First-principles data

| compound | symmetry | system | theory | remark | ionization potential [eV] |
|---|---|---|---|---|---|
| LiAlSi | F-43m | (110) surface, ending in LiAlSi over LiAlSi, from the bulk band edges | r2SCAN meta-GGA | - | 3.85 |
| (101)-oriented SnZn$_2$Se$_4$ surface | I$\bar{4}$2m | Se-terminated, with Zn beneath, from the bulk band edges | r2SCAN+rVV10 | - | 6.06 |
| SrBi2Ta2O9 | I4/mmm | (001) surface, ending in SrO over 2 O, from the bulk band edges | r2SCAN meta-GGA | - | 4.16 |
| (110)-oriented InCuSeS surface | Cc | Cu-terminated, with S beneath, from the bulk band edges | r2SCAN meta-GGA | - | 5.17 |
| Ba2ZnO3 | C2/c | (010) surface, ending in 2 Ba over 2 O, from the bulk band edges | r2SCAN meta-GGA | - | 2.79 |
| (100)-oriented Sb$_2$SeS$_2$ surface | Pnma | S-terminated, with SbS beneath, from the bulk band edges | r2SCAN+rVV10 | - | 5.03 |
| LuNb6Cl18 | R-3 | (10-14) surface, ending in Cl over Cl, Cl, Cl, Nb and Cl, from the bulk band edges | HSE06 hybrid DFT | - | 6.03 |
| BaHo2PdO5 | P4/mbm | (101) surface, ending in Ho over O, from the bulk band edges | HSE06 hybrid DFT | 4f levels left out | 4.87 |
| (112)-oriented β-indium(III) sulfide surface | - | terminated by half a layer of InS$_2$, with InS$_2$ and S beneath, from the bulk band edges | r2SCAN meta-GGA | - | 6.58 |
| manganese(II) hexacyanoferrate(II) (Mn$_2$Fe(CN)$_6$) | P$\bar{3}$1m | (11$\bar{2}$0) slab, terminated by N (out of C$_2$N), with half a layer of C, 2 N, 2 C (out of C$_2$N) and Mn$_2$Fe beneath, from the bulk band edges | HSE06 hybrid DFT | - | 9.25 |
| (102)-oriented SnCdAg$_2$S$_4$ surface | I$\bar{4}$2m | SnCdAg2S4-terminated, with SnCdAg2S4 beneath, from the bulk band edges | r2SCAN+rVV10 | - | 5.92 |
| K2PdSe2 | Immm | (001) surface, ending in K over PdSe2, from the bulk band edges | r2SCAN+rVV10 | - | 2.56 |